First-principles data

Formula  Case  Method  Remark  Intensity-weighted harmonic frequency ΣI_iω_i/ΣI_i [cm^-1]
SiO2 (amorphous, surface OH: 4.1 nm⁻²)  band of the antisymmetric C-H stretch of CH3 bonded to C (2 modes per cell) at the reacting site after the step O-H* + SiMe3(OEt) → O-SiMe2(OEt)* + CH4, A_cell = 1.5 nm²  DFT-PBEsol  such values missed their lab check in r2SCAN+rVV10; one small patch, and a learned potential made the glass; the product may have lower forms  3039